W3Mo2 (Fmmm), (010) surface, 6.7 Å film by optB88-vdW (remark: doubtful: it includes the strain energy of another functional's geometry) -> specific surface energy 3.31 J m⁻²
V4CuTe8 (F-43m), (001) surface, 16.1 Å film by HSE (remark: doubtful: it includes the strain energy of another functional's geometry) -> specific surface energy 0.36 J m⁻²
tetragonal N4 Nb1 Ti1 Zr2(110) (P4mm, #99), film 8.9 angstroms in thickness by HSE (remark: doubtful: it includes the strain energy of another functional's geometry) -> specific surface energy 1.30 J m⁻²
tetragonal ordered Zr0.5Ti0.5O2(100) (P-421m, #113), film 4.7 angstroms in thickness by rigid-ion Morse (force field) -> specific surface energy 2.11 J m⁻²
monoclinic Nb2 Ta1 W8(001) (C2/m, #12), film 20.6 angstroms in thickness by HSE (remark: doubtful: it includes the strain energy of another functional's geometry) -> specific surface energy 3.84 J m⁻²
orthorhombic Al1 In2 Ir2 Ni1 Ti3(010) (Amm2, #38), film 12.6 angstroms in thickness by GGA-PBEsol -> specific surface energy 1.97 J m⁻²
monoclinic C1 S5 Y5(100) (C2/m, #12), film 17.2 angstroms in thickness by HSE (remark: doubtful: it includes the strain energy of another functional's geometry) -> specific surface energy 1.34 J m⁻²
SrWO4 (P2/c), (010) surface, 11.6 Å film by HISS (remark: doubtful: it includes the strain energy of another functional's geometry) -> specific surface energy 0.47 J m⁻²
Cs2RbMnO4 (Imm2), (100) surface, 9.4 Å film by MACE-MPA-0 (machine-learned potential) -> specific surface energy 0.36 J m⁻²
triclinic ordered In0.5Ga0.5BAs2(010) (P1, #1), film 3.7 angstroms in thickness by BEEF-vdW (remark: doubtful: it includes the strain energy of another functional's geometry) -> specific surface energy 0.41 J m⁻²
tetragonal Al2 Ba1 Te4(100) (P4/nbm, #125), film 8.4 angstroms in thickness by GGA-PBEsol -> specific surface energy 0.22 J m⁻²
FrLuS2 (R-3m), (11-20) surface, 6.0 Å film by HSE -> specific surface energy 0.57 J m⁻²
tetragonal Al1 Hf1 Ir2 Sr1(100) (I-4m2, #119), film 12.7 angstroms in thickness by GGA-PBEsol -> specific surface energy 1.51 J m⁻²
trigonal Cs2 Fe1 H6 Na1(11-20) (P-3m1, #164), film 12.3 angstroms in thickness by optPBE-vdW (remark: doubtful: it includes the strain energy of another functional's geometry) -> specific surface energy 0.28 J m⁻²
tetragonal Cs4 O4 Rh1(100) (I4/m, #87), film 8.6 angstroms in thickness by HSE (remark: not the ground state) -> specific surface energy 0.29 J m⁻²
hexagonal Ga3 Ge2 Ir1 Mg3(10-10) (P-62m, #189), film 5.9 angstroms in thickness by MACE-MPA-0 (machine-learned potential) -> specific surface energy 0.71 J m⁻²